Calculated properties

DFT-r2SCAN gives Hf₂NbMn₈Al(101̄2) surface (P3m1, no. 156) a surface energy γ of 2.18 J/m2.
G0W0 with spin-orbit coupling predicts that Sb(BF₄)F₄ (Cmcm, no. 63) has a theoretical VBM–CBM gap of 10.08 eV.
r²SCAN+rVV10 predicts that Mg₄NiIn₈Sn₃As₁₆ (I4̄m2, no. 119) has a theoretical VBM–CBM gap of 0.00 eV.
r²SCANh predicts that NaGaTe₂ (I4/mcm, no. 140) has a theoretical minimum direct band gap of 1.21 eV, a theoretical band gap with SOC of 0.96 eV, a density ρ of 4.97 g/cc and a formation energy ΔEcp relative to the most competing phases of 8 meV atom⁻¹.
DFT-r2SCAN gives Hᵢ in YNi₄As (Cmmm, no. 65) a H binding energy (one added atom) of 0.25 eV, a change in cell volume induced by one extra hydrogen atom of 2.9 Å3 and a difference in total cell magnetic moment (with minus without one interstitial H atom) of 0.00 μ_B.
a learned potential (on structures that it relaxed and DFT didn't) gives Ba2InTaO6 (Fm-3m) (ion: Cu, by: interstitial, directions: 1) a MLIP migration barrier of interstitial Cu along the lowest-energy path of 0.99 eV.
DFT-HSE06 gives AgMgGaSe₃ (C222, no. 21) a theoretical minimum direct band gap of 1.60 eV, a density ρ of 4.76 g/cc and a formation energy ΔEcp relative to the most competing phases of 24 meV atom⁻¹.
DFT-r2SCAN predicts that Heᵢ in ordered TiGe₁.₅Si₀.₅ (C222₁, no. 20) has a He binding energy (one added atom) of -3.47 eV, a change in cell volume induced by one extra helium atom of 11.8 Å3 and a difference in total cell magnetic moment (with minus without one interstitial He atom) of 0.00 μ_B.
r²SCAN+rVV10 gives YInSe₂ (R3̄m, no. 166) a formation energy of -1.50 eV/atom.
DFT-r2SCAN predicts that Sr₄Bi₃(1 0 0) surface (I4̄3d, no. 220) has an E_ads(H) from r2SCAN of 0.204 eV, a r²SCAN adsorption energy of CO of -0.66 eV and a ΔE(H*) − ΔE(CO*) computed with r2SCAN of 0.86 eV.
the study of doping limits (r²SCAN, against HSE06's band edges) gives AgMgGaTe₃ (Cm, no. 8) an n-type Fermi-level limit below EC of 0.26 eV, a Fermi-level limit for hole doping, measured upward from the top of the valence band of -0.04 eV and a doping limit (lesser of n-type and p-type) of -0.04 eV.
TASK predicts that Ba₂CuScO₄ (P4/mmm, no. 123) has a theoretical VBM–CBM gap of 3.09 eV.